Simulation summary

β-Si3N4(0001) with 6.0 F and 6.0 NH per nm², etch step (*N)2SiF2 + HCl(g) → (*N)SiClF2 + *NH (HCl breaking the Si-N back bond; once the site has reacted with 1 HF; the site also has a dative bond to *NH2), 1.50 nm² cell by rev-vdW-DF2//r²SCAN+rVV10 (remark: not checked against measurements; other bonds change too) => energy of reaction (infinitely separated reactants to product) -0.92 eV, reaction energy from separated reactants to product at the most favorable site found -0.97 eV
hydroxylated monoclinic HfO2(-111), with 2.3 terminal OH, 2.3 bridging OH and 2.3 H2O per nm², one impact of a neutral 50 eV Ar atom, normal impact, in-plane distance from the aim point 1.16 Å for H (height 0.2 Å) and 1.18 Å for O (depth 0.3 Å), sample at 0 K, depths referenced to the topmost host atom, negative outward by r²SCAN molecular dynamics (remark: one trajectory, not a mean) => projectile depth at 0.8 fs -2.95 Å, projectile depth at 5 fs -2.30 Å, projectile depth at 9.2 fs -1.66 Å, projectile depth at 13.4 fs -1.02 Å, projectile depth at 17.8 fs -0.42 Å, projectile depth at 22.7 fs 0.20 Å
post-reactive complex for Sn(C2H5)Cl3 + Zn(C2H5)2 → Sn(C2H5)2Cl2 + Zn(C2H5)Cl (ligand exchange, gas phase), multiplicity = 1 by PW6B95-D3(BJ)//ωB97X-D3(BJ) (remark: not checked against measurements) => ΔH_298 with respect to the isolated reactants -133.3 kJ/mol
cubic Mo (Im-3m, cubic), kink in the [-111]-oriented step on the (211) surface, Mo atom with coordination number 13 (cutoff 3.25 Å) on the unreconstructed (15 5 8) vicinal surface, kink spacing 8.1 Å, terrace width 10.6 Å by DFT (PBEsol) => outward relaxation perpendicular to the vicinal surface relative to the bulk-terminated position 0.03 Å, average bond length change relative to bulk -0.7 %, centroid of the occupied d-projected DOS with respect to E_F -2.90 eV
low-cristobalite SiO2(101) carrying 4.9 single (Q³) SiOH groups per 100 Å², reaction O-Zr(NEtMe)3* → O-Zr(NEtMe)(NMeCHMe)* + HNEtMe (hydrogen transfer between ligands; following O-H* + Zr(NEtMe)4 → O-Zr(NEtMe)3* + HNEtMe; the grafted Zr is bonded to one O and one OH of the surface), A_cell = 1.63 nm² by transition-state theory on RPBE//r²SCAN+rVV10 (remark: not checked against measurements) => log10 of the barrier-crossing rate constant (k in s⁻¹) at 100 °C -4.2, log10 of the barrier-crossing rate constant (k in s⁻¹) at 200 °C -0.5, log10 of the barrier-crossing rate constant (k in s⁻¹) at 300 °C 1.8, log10 of the barrier-crossing rate constant (k in s⁻¹) at 400 °C 3.5
amorphous In2O3, O atom (bonded to 4 In; 1.74 Å from the defect) at interstitial H (charge +1; as a hydroxyl; nearest metals In at 2.6 Å, In at 2.6 Å, In at 2.6 Å, In at 2.7 Å and In at 2.8 Å) by HSE06 on r²SCAN geometries (remark: such values missed their lab check; a learned potential made the glass) => ¹⁷O quadrupolar coupling constant C_Q 2.66 MHz
aqueous cleavage of the Ti-N bond of Ti(NH2)3-NHTi(NH2)3 (a cluster model of a nitrogen-rich nitride of Ti) by HF2⁻, 3 additional explicit H₂O, etchant at 1 mol L⁻¹, path starting with binding of the new group at the metal center by ωB97M-V/SMD//B3LYP-D4 (remark: this method missed its lab check; the change with temperature is unreliable; rough, as its top isn't a saddle; the metal has fewer neighbors than in many solids, so may react far more easily than its film; the metal may hold too few waters; ωB97M-V's barriers on metals are below measured ones; forms with a further bridge, which can be much lower, were left out) => activation free energy at 80 °C (largest rise from the reactants or any earlier minimum, on or off the pathway) 40.7 kJ/mol, log10 of the Eyring rate constant per bond (s⁻¹) at 80 °C and 1 M etchant 6.9
ZnO, Al_Zn–Sn_Zn complex, charge state +1, Cs symmetry by r2SCAN meta-GGA (remark: the structure may be metastable in r2SCAN) => average distance between the defect Al atom and 4 neighboring O atoms 1.781 Å, total magnetic moment (spin contribution) 0 Bohr magnetons
gas-phase reaction HfCpH3 → HfCpH2 + H by a collision-limit estimate on ωB97M-V//PBE0-D3(BJ) (remark: not checked against measurements) => log10(k∞,max/s⁻¹) at 200 °C -20.0, log10(k∞,max/s⁻¹) at 300 °C -13.6, log10(k∞,max/s⁻¹) at 400 °C -9.0
GaN, Si_Ga–N_i complex, charge +1, spin 1/2, about Cs symmetry, nucleus: Si with 4 N at 1.69 to 1.78 Å, part of the defect, 2.61 Å from the atom with the most spin by PBEsol on HSE06 geometries => net unpaired spin inside the atomic Voronoi polyhedron 0.031 electrons
wurtzite AlN (P63mc), Pd on Al's site, charge +2, spin 1/2, about Cs symmetry, nucleus: N with 3 Al at 1.94 to 1.96 Å and 1 Pd at 1.96 Å, 1.96 Å from the atom with the most spin by DD-PBE0 on HSE06 geometries => isotropic part of the nitrogen-14 hyperfine tensor 1.18 MHz, ¹⁴N dipolar HFCC A_dip (A∥ = A_iso + 2A_dip) 3.37 MHz, C_Q(¹⁴N) 6.11 MHz, net unpaired spin inside the atomic Voronoi polyhedron 0.043 electrons
amorphous InGaZnO4 generated with a cooling rate of 270 K/ps, O atom (bonded to 1 In, 1 Ga and 1 Zn; 3.22 Å from the defect) at an O vacancy with one H 2.1 Å away (charge -1; as H on metal; the missing O was bonded to 1 Ga and 3 Zn; the metals nearest to the vacant site are Ga at 1.7 Å, Zn at 1.8 Å, Zn at 2.0 Å, Zn at 2.6 Å and Zn at 2.7 Å) by HSE06 on r²SCAN geometries (remark: such values missed their lab check; a learned potential made the glass; it may ionize in a larger cell; metals trap two of the electrons, and in HSE06 such forms are almost never as stable as charge +1; includes a lasting rearrangement of the glass) => ¹⁷O quadrupolar coupling constant C_Q 4.40 MHz
GaP, Mo_Ga center, total magnetization (μB): 2 for q = +1, 1 for q = 0 by HSE06 hybrid DFT => ΔQ (+1/0) 1.02 amu^½ Å, largest single-atom relaxation between charge states +1 and 0 0.03 Å
ordered Hf0.5Zr0.5O2 (Pc, monoclinic), C_O–W_Hf complex, polar orthorhombic phase, Hf and Zr in alternate (001) planes, charge 0, at a 3-fold site of O, C1 symmetry, local vibrational mode: the only one, mainly a stretch of W-C by RPBE at r²SCAN's lattice (remark: its lab check passed, but had no case like this) => harmonic frequency 1058 cm⁻¹
Zr-doped wurtzite AlN with Zr on 6.25% of cation sites and charge-compensating vacancies on 2.08% of cation sites, ε = -1% (biaxial), (0001) film, Al44Zr3N48 SQS supercell, collective wurtzite-to-wurtzite inversion via the layered-hexagonal geometry by r²SCAN+rVV10 => mean displacement of the anion sublattice relative to the cation sublattice 1.159 Å, average effective charge carried by an anion during switching -2.96 e
an O vacancy near the interface of Al2O3 on Ga-terminated GaAs(001), 5.9 Å into the amorphous Al2O3 from interface 2, the lower cation-terminated (001) face of GaAs against Al2O3, at a site bonded to 3 Al by TASK (remark: one site in one model; includes a wider rearrangement of the stack; a lower structure may be missing; the same calculation in HSE06 missed its lab check) => energy of the +2/0 transition level relative to the valence-band edge of GaAs 1.48 eV
Si0.5Ge0.5(100)-(2×1):Cl (one Cl per dimer atom), etch step (*Ge)2GeCl2 → the surface without it + GeCl2(g) (GeCl2 leaving; once the site has reacted with 1 HCl), at the Ge that starts bonded to Cl at 2.17, Cl at 2.18, Ge at 2.45 and Ge at 2.46 Å, whose 2.45 Å bond breaks, whose 2.46 Å bond breaks, 1.22 nm² cell by transition-state theory on r²SCAN+rVV10 (remark: this method missed its lab check on barriers; includes the strain of a crowded layer; one random arrangement of the alloy; the products lie above the transition state) => log10 of the barrier-crossing rate constant in s⁻¹ at 25 °C -11.1, log10 of the barrier-crossing rate constant in s⁻¹ at 250 °C 0.0, log10 of the barrier-crossing rate constant in s⁻¹ at 600 °C 5.9
single Nb atom on freestanding h-BN monolayer with a 21.8° tilt grain boundary of pentagon-heptagon (5-7) pairs containing N-N bonds by rev-vdW-DF2 on r²SCAN+rVV10 geometries (remark: not checked against measurements; a trap on the path costs more to leave; from below, a trap on the path costs more to leave; the highest hop lies on one face, not in the crossing) => energy barrier for penetration through the sheet from above, measured from the landing site 0.90 eV, energy barrier for penetration through the sheet from below, measured from the landing site 0.91 eV
a-HfSiO4, reaction Si-O + HBr → Si-Br + H-O of one molecule with one Si-O bond, single reaction site chosen for low E_TS and low E_product, 1.6 Å bond, first shell of attacked Si: 4 O, of leaving O: 2 Si, θ(Si–O–Si) = 130° by r²SCAN on r²SCAN+rVV10 geometries (remark: barely checked against measurements; a learned potential made the glass; other bonds change too; probably about 0.2 eV too low, to judge by coupled cluster on molecules; the search is unsure in glasses with a metal; the highest of 2 saddles; the attacked bond doesn't fully break; a higher saddle may lie on the way) => energy of the transition state with respect to the separated reactants (free molecule and glass) 0.87 eV
W(110), with half a layer of O in threefold hollows (2×1), recoil ejection of O from the surface, kick 50° from the outward normal at a random open azimuth to the O atom, which has 3 O-W bonds to the surface and is outermost, 1.13 nm² cell at 0 K, one trajectory after a recoil of 9.075 eV by r²SCAN molecular dynamics => sphere-integrated magnetic moment on the O after 8.17 fs 0.00 Bohr magnetons, sphere-integrated magnetic moment on the O after 20.85 fs 0.88 Bohr magnetons, sphere-integrated magnetic moment on the O after 38.23 fs 1.12 Bohr magnetons, sphere-integrated magnetic moment on the O after 60.04 fs 1.39 Bohr magnetons, sphere-integrated magnetic moment on the O after 77.02 fs 1.46 Bohr magnetons, sphere-integrated magnetic moment on the O after 97.14 fs 1.47 Bohr magnetons
the reaction Rh(CH2CHCHCH2)* → Rh* + CH2CHCHCH2* on Rh(100) by rev-vdW-DF2 => Rh-C separation at the saddle point for the dissociating bond 3.21 Å, rigid-slab imaginary frequency at the first-order saddle point, given as a positive number 88 cm⁻¹, transition-state net Bader charge of the adsorbate -0.21 e, ZPVE correction to the forward barrier height -0.01 eV
Al-site-doped AlSb (F-43m) with 2.7×10²⁰ Cd atoms per cm³ (1.56% of that sublattice), periodic dopant array, charge state q = 0, cell fixed to the undoped r2SCAN+rVV10 lattice, no SOC by LAK on r²SCAN geometries (remark: not checked against measurements) => theoretical host E_g without dopants 1.645 eV
the reaction Ru(cymene)(chd)* → Ru(cyclo[C(CH(CH2)(CH3))CHCHC(CH3)CHCH])(chd)* + H* on Ru(10-15) precovered with 5.9 CO per nm², 1.69 nm² cell, chd: 1,3-cyclohexadiene, cymene: p-cymene by harmonic transition-state theory on optB88-vdW//rev-vdW-DF2 (remark: the same calculation in rev-vdW-DF2 missed its lab check on clean surfaces' barriers; an adsorbate's ring lies on the surface, and has nearly left its metal; may be too fast, as any rise to the separated fragments isn't counted) => base-10 logarithm of the forward reaction rate constant in s⁻¹ at 200 °C 3.1, base-10 logarithm of the forward reaction rate constant in s⁻¹ at 300 °C 4.8, base-10 logarithm of the forward reaction rate constant in s⁻¹ at 400 °C 6.0
orthorhombic TiSi2 (Cmcm, orthorhombic), nickel diffusing by the vacancy mechanism, replacing titanium, paired with a titanium vacancy, with a < c < b by r2SCAN meta-GGA => nickel Bader net charge in the minimum-energy state -1.81 e, μ(Ni) in the lowest-energy state 0 Bohr magnetons, defect relaxation volume in the ground state 5.8 Å3, shortest Ni-Si distance in the lowest-energy state 2.12 Å